Ca2NF [R3m] / DFT-r2SCAN / electrons per atom (filled shells, N 2p): 4.9 / band centre from the valence band top (filled shells, N 2p): -0.51 eV / electrons per atom (filled shells, F 2p): 5.8 / band centre from the valence band top (filled shells, F 2p): -5.96 eV
FeSn2 [C2/m] / DFT-r2SCAN / electrons per atom (filled shells, Fe 3d): 6.8 / band centre from the Fermi level (filled shells, Fe 3d): -2.56 eV / electrons per atom (filled shells, Sn 5s): 1.6 / band centre from the Fermi level (filled shells, Sn 5s): -7.04 eV / electrons per atom (filled shells, Sn 5p): 2.6 / band centre from the Fermi level (filled shells, Sn 5p): -3.23 eV